[HSE06] alpha-quartz silicon(IV) oxide, Y_Si defect, charge +1, spin 1, about C1 symmetry, nucleus: O with 2 Si at 1.61 Å, 2.6 Å from the atom with the most spin (remark: a lower, rearranged state exists): net p spin on the atom (in its PAW sphere) = 0.018 electrons
[rev-vdW-DF2//r²SCAN+rVV10] clean (0001) surface of ruthenium, reaction Ru(EtCp)2 → C14H17Ru* + H* (by C-H scission; Ru(EtCp)2 = bis(ethylcyclopentadienyl)ruthenium) at a full inhibitor layer of butanoic acid (bound by nPrCOOH → C4H7O2* + ½ H2; 6.3 per nm²), slab cell with a surface area of 1.57 nm² (remark: not checked against measurements; a structure isn't fully relaxed; from a constrained structure, not a true saddle; the inhibitors move aside, over an unknown barrier): transition-state energy (relative to the separated reactants) = 4.15 eV, activation barrier (from the adsorbed state) = 4.64 eV, shift of the transition-state energy by the inhibitor (inhibited less uninhibited surface, each at its best site) = 5.98 eV
[PBE0-D3(BJ)/SMD//B3LYP-D4 with no outer waters] aqueous conversion of [Bi(NH3)5(H2O)2]³⁺ (distorted pentagonal bipyramidal, singlet) to [Bi(NH3)5(H2O)]³⁺ (octahedral, singlet), equation balanced using liquid H2O (remark: not checked against measurements): standard Gibbs energy change at 25 °C = -6.3 kJ/mol
[r²SCAN on HSE06 geometries] monoclinic hafnium(IV) oxide, Auᵢ defect, charge 0, spin 1/2, about C1 symmetry, nucleus: O with 3 Hf at 2.03 to 2.16 Å, 2.71 Å from the atom with the most spin (remark: this charge is never the stable one; in a test radical the isotropic part was over 25% off the all-electron value): isotropic ¹⁷O hyperfine coupling a = -17.0 MHz, axial ¹⁷O hyperfine coupling b (A∥ = a + 2b) = -8.30 MHz